First-principles data

Task: estimate the HSE06 result for Li$_3$FeAl$_2$O$_6$ (C2/m, monoclinic).
Answer: theoretical minimum direct band gap 3.82 eV

Q: What does HSE06 give for Pb$_3$SnSe$_4$ (P4/mmm, tetragonal)?
A: The theoretical minimum direct band gap is 0.14 eV and the theoretical band gap including spin-orbit coupling is 0.00 eV.

Task: estimate the r²SCAN result for InOF (Fddd).
Answer: theoretical minimum direct band gap 2.14 eV

Q: What does HSE06 give for TlMgAsO4·6H2O (Pmn21)?
A: The theoretical minimum direct band gap is 6.06 eV, the theoretical band gap including spin-orbit coupling is 5.71 eV and the theoretical lowest direct bandgap including spin-orbit interaction is 5.79 eV.

Q: What does HSE06 give for Co$_2$Fe$_3$V(PO$_4$)$_6$ (P1, triclinic)?
A: The theoretical minimum direct band gap is 2.12 eV.

Q: What does r2SCAN+U give for KTl$_2$PuF$_6$ (P-1, triclinic)?
A: The theoretical minimum direct band gap is 1.02 eV and the theoretical band gap including spin-orbit coupling is 0.44 eV.

Task: estimate the HSE06 result for Mn$_2$PdO$_6$ (C2/m, monoclinic).
Answer: theoretical minimum direct band gap 3.14 eV

Q: What does HSE06 give for KInBr$_4$ (Pnna, orthorhombic)?
A: The theoretical minimum direct band gap is 4.10 eV, the theoretical band gap including spin-orbit coupling is 3.93 eV and the theoretical lowest direct bandgap including spin-orbit interaction is 3.93 eV.

Task: estimate the HSE06 result for Sc$_3$IrO$_6$ (R-3, rhombohedral).
Answer: theoretical minimum direct band gap 3.87 eV, theoretical band gap including spin-orbit coupling 3.69 eV and theoretical lowest direct bandgap including spin-orbit interaction 3.71 eV

Q: What does HSE06 give for Y$_6$C$_3$OS$_2$ (C2/m, monoclinic)?
A: The theoretical minimum direct band gap is 0.46 eV, the theoretical band gap including spin-orbit coupling is 0.33 eV and the theoretical lowest direct bandgap including spin-orbit interaction is 0.46 eV.

Q: What does r2SCAN+rVV10 give for C8H6Cl3NO (Pc)?
A: The theoretical minimum direct band gap is 3.77 eV.

Q: What does HSE06 give for Rb$_2$YIO$_6$ (R-3m, rhombohedral)?
A: The theoretical minimum direct band gap is 3.96 eV, the theoretical band gap including spin-orbit coupling is 3.96 eV and the theoretical lowest direct bandgap including spin-orbit interaction is 3.96 eV.

Task: estimate the HSE06 result for CuSe$_6$Br$_2$ (P-1, triclinic).
Answer: theoretical minimum direct band gap 1.25 eV

Q: What does HSE06 give for C$_{12}$OBr$_{10}$ (P-1, triclinic)?
A: The theoretical minimum direct band gap is 3.60 eV and the theoretical band gap including spin-orbit coupling is 3.43 eV.

Task: estimate the HSE06 result for Cu$_2$V$_2$O$_7$ (C2/c, monoclinic).
Answer: theoretical minimum direct band gap 3.07 eV

Task: estimate the r2SCAN+rVV10 result for TlBiIn2I6 (R3).
Answer: theoretical minimum direct band gap 1.93 eV and theoretical band gap including spin-orbit coupling 0.91 eV

Q: What does r2SCAN+U give for Tl$_3$Cd$_2$VF$_9$ (P-3m1, trigonal)?
A: The theoretical minimum direct band gap is 0.59 eV and the theoretical band gap including spin-orbit coupling is 0.45 eV.

Task: estimate the HSE06 result for LiAgAl2Se4 (I-4).
Answer: theoretical minimum direct band gap 3.18 eV and theoretical band gap including spin-orbit coupling 3.12 eV

Q: What does r²SCAN give for Ba$_2$AlNbO$_6$ (R-3m, rhombohedral)?
A: The theoretical minimum direct band gap is 3.19 eV.

Task: estimate the HSE06 result for Li3Y2NpS6 (C2/m).
Answer: theoretical minimum direct band gap 1.97 eV

Q: What does HSE06 give for YCuSnTeSe2 (Cmcm)?
A: The theoretical minimum direct band gap is 1.49 eV, the theoretical band gap including spin-orbit coupling is 0.81 eV and the theoretical lowest direct bandgap including spin-orbit interaction is 1.41 eV.

Task: estimate the HSE06 result for Mg$_2$CrBr$_6$ (C2/m, monoclinic).
Answer: theoretical minimum direct band gap 2.49 eV

Q: What does HSE06 give for RbTl$_3$Br$_8$ (C2/m, monoclinic)?
A: The theoretical minimum direct band gap is 2.73 eV, the theoretical band gap including spin-orbit coupling is 2.68 eV and the theoretical lowest direct bandgap including spin-orbit interaction is 2.69 eV.

Q: What does HSE06 give for CsY(SeO$_4$)$_2$ (P-3, trigonal)?
A: The theoretical minimum direct band gap is 6.28 eV and the theoretical band gap including spin-orbit coupling is 6.27 eV.